DFT results

We ran r2SCAN+D3(BJ) on a neutral selenium vacancy (VSe) (site 4 of 5) in SnHf₂Se₅Te in #8 (calculated in a cell of 27 atoms) and found that its average outward displacement of the defect's nearest neighbors is 0.151 Å and its maximum host-atom displacement is 0.304 Å.
When a neutral tantalum vacancy (VTa) in ordered Hf₀.₅Zr₀.₅TaTe₄ in #164 (calculated in a cell of 36 atoms) is calculated with r2SCAN+D3(BJ), the average outward displacement of the defect's nearest neighbors is -0.088 Å and the maximum host-atom displacement is 0.132 Å.
We ran r2SCAN on a neutral Ag vacancy (site 1 of 4) in Ag3AsO4 in P-1 (32-atom cell) and found that its average outward displacement of the defect's nearest neighbors is 0.118 Å and its maximum host-atom displacement is 0.172 Å.
When neutral antisite iron on the platinum sublattice (FePt) (next to 4 Fe, 4 Ni and 4 Pt) in Ni₃Pt₃Fe₂ in #98 (calculated in a cell of 32 atoms) is calculated with PBEsol, the average outward displacement of the defect's nearest neighbors is -0.039 Å and the maximum host-atom displacement is 0.049 Å.
When a neutral cadmium vacancy (VCd) in Bi₂SnCd in #122 (calculated in a cell of 32 atoms) is calculated with r2SCAN, the average outward displacement of the defect's nearest neighbors is -0.432 Å and the maximum host-atom displacement is 0.470 Å.
When a neutral germanium vacancy (VGe) (site 1 of 2) in ScGe₂TaO₈ in #119 (calculated in a cell of 24 atoms) is calculated with r2SCAN, the average outward displacement of the defect's nearest neighbors is 0.096 Å and the maximum host-atom displacement is 0.115 Å.
We ran r2SCAN on a neutral potassium vacancy (VK) in rock-salt KBr (calculated in a cell of 54 atoms) and found that its average outward displacement of the defect's nearest neighbors is 0.121 Å and its maximum host-atom displacement is 0.121 Å.
We ran r2SCAN on neutral antisite chromium on the zirconium sublattice (CrZr) (site 3 of 3) in CrZr₆N₇ in #166 (calculated in a cell of 42 atoms) and found that its average outward displacement of the defect's nearest neighbors is -0.094 Å and its maximum host-atom displacement is 0.100 Å.
When a neutral C vacancy (site 1 of 4) in Hf6NbC7 in R-3m (42-atom cell) is calculated with r2SCAN, the average outward displacement of the defect's nearest neighbors is 0.138 Å and the maximum host-atom displacement is 0.188 Å.
When neutral antisite tantalum on the tin sublattice (TaSn) in Sn₂CoTa₆ in #157 (calculated in a cell of 27 atoms) is calculated with r2SCAN, the average outward displacement of the defect's nearest neighbors is -0.022 Å and the maximum host-atom displacement is 0.176 Å.
When neutral antisite niobium on the titanium sublattice (NbTi) in Nb₃Ti₃Ge₂Si in #157 (calculated in a cell of 27 atoms) is calculated with r2SCAN, the average outward displacement of the defect's nearest neighbors is 0.015 Å and the maximum host-atom displacement is 0.056 Å.
We ran r2SCAN on a neutral indium vacancy (VIn) (next to 6 In, 1 Ni and 7 Rh) in In₆NiRh₅ in #10 (calculated in a cell of 24 atoms) and found that its average outward displacement of the defect's nearest neighbors is -0.008 Å and its maximum host-atom displacement is 0.178 Å.
We ran r2SCAN+D3(BJ) on a neutral Mo vacancy (site 1 of 2) in WTiMo2S8 in Pmm2 (24-atom cell) and found that its average outward displacement of the defect's nearest neighbors is 0.040 Å and its maximum host-atom displacement is 0.103 Å.
When a neutral Ge-on-Hf antisite in Hf2GeSb in P63/mmc (32-atom cell) is calculated with r2SCAN, the average outward displacement of the defect's nearest neighbors is 0.010 Å and the maximum host-atom displacement is 0.053 Å.
When neutral antisite tellurium on the indium sublattice (TeIn) in Bi₂InTe₄ in #166 (calculated in a cell of 28 atoms) is calculated with r2SCAN+D3(BJ), the average outward displacement of the defect's nearest neighbors is 0.059 Å and the maximum host-atom displacement is 0.316 Å.
When a neutral Ni vacancy (next to 3 Sc and 6 Sn) in ScNiSn in P-62m (27-atom cell) is calculated with r2SCAN, the average outward displacement of the defect's nearest neighbors is -0.007 Å and the maximum host-atom displacement is 0.100 Å.
We ran r2SCAN on a neutral magnesium vacancy (VMg) in Ag₂MgTeSe₄ in #74 (calculated in a cell of 32 atoms) and found that its average outward displacement of the defect's nearest neighbors is 0.203 Å and its maximum host-atom displacement is 0.288 Å.
We ran r2SCAN on a neutral molybdenum vacancy (VMo) in CoMoP in #62 (calculated in a cell of 24 atoms) and found that its average outward displacement of the defect's nearest neighbors is -0.018 Å and its maximum host-atom displacement is 0.158 Å.
When a neutral barium vacancy (VBa) in monoclinic CoBa₂Si₂O₇ (calculated in a cell of 24 atoms) is calculated with HSE06, the average outward displacement of the defect's nearest neighbors is 0.168 Å and the maximum host-atom displacement is 0.302 Å.
We ran PBEsol on a neutral fluorine vacancy (VF) in RuNaRb₂F₆ in #225 (calculated in a cell of 30 atoms) and found that its average outward displacement of the defect's nearest neighbors is -0.015 Å and its maximum host-atom displacement is 0.125 Å.
We ran r2SCAN on a neutral hafnium vacancy (VHf) in InPd₂Hf in #123 (calculated in a cell of 32 atoms) and found that its average outward displacement of the defect's nearest neighbors is 0.154 Å and its maximum host-atom displacement is 0.171 Å.
We ran r2SCAN on a neutral fluorine vacancy (VF) (2-fold site) in SrCsF₃ in #127 (calculated in a cell of 30 atoms) and found that its average outward displacement of the defect's nearest neighbors is -0.020 Å and its maximum host-atom displacement is 0.181 Å.
When a neutral O vacancy in calcite-type FeBO3 in R-3c (40-atom cell) is calculated with PBEsol, the average outward displacement of the defect's nearest neighbors is 0.584 Å and the maximum host-atom displacement is 0.588 Å.
When a neutral indium vacancy (VIn) (next to 2 As and 2 P) in In₃PAsSb in #115 (calculated in a cell of 24 atoms) is calculated with r2SCAN, the average outward displacement of the defect's nearest neighbors is -0.151 Å and the maximum host-atom displacement is 0.261 Å.
We ran r2SCAN on a neutral Ca vacancy in BaCaZn2Ge2 in P-3m1 (24-atom cell) and found that its average outward displacement of the defect's nearest neighbors is -0.053 Å and its maximum host-atom displacement is 0.141 Å.
We ran PBEsol on neutral antisite selenium on the sulfur sublattice (SeS) in Sn₂PbS₂Se in #4 (calculated in a cell of 24 atoms) and found that its average outward displacement of the defect's nearest neighbors is 0.047 Å and its maximum host-atom displacement is 0.105 Å.
When neutral antisite antimony on the magnesium sublattice (SbMg) in MgRbSb in #129 (calculated in a cell of 48 atoms) is calculated with r2SCAN, the average outward displacement of the defect's nearest neighbors is 0.153 Å and the maximum host-atom displacement is 0.195 Å.
We ran r2SCAN on a neutral aluminum vacancy (VAl) (next to 9 Al, 1 Ru and 2 Y) in Al₁₁RuY in #2 (calculated in a cell of 26 atoms) and found that its average outward displacement of the defect's nearest neighbors is -0.046 Å and its maximum host-atom displacement is 0.316 Å.
We ran r2SCAN on neutral antisite silver on the gold sublattice (AgAu) in SnAg₇Au₃ in #156 (calculated in a cell of 33 atoms) and found that its average outward displacement of the defect's nearest neighbors is 0.004 Å and its maximum host-atom displacement is 0.029 Å.
We ran r2SCAN+D3(BJ) on a neutral tellurium vacancy (VTe) (site 2 of 2) in ordered SnS₁.₅Te₀.₅ in #1 (calculated in a cell of 24 atoms) and found that its average outward displacement of the defect's nearest neighbors is -0.004 Å and its maximum host-atom displacement is 0.552 Å.
We ran r2SCAN on a neutral cesium vacancy (Vac_Cs) (7-fold site) in VNaCs₂O₄ in #11 (calculated in a cell of 32 atoms) and found that its average outward displacement of the defect's nearest neighbors is 0.099 Å and its maximum host-atom displacement is 0.351 Å.
When a neutral platinum vacancy (VPt) in GaPt₂Ti₃ in #123 (calculated in a cell of 24 atoms) is calculated with r2SCAN, the average outward displacement of the defect's nearest neighbors is -0.005 Å and the maximum host-atom displacement is 0.124 Å.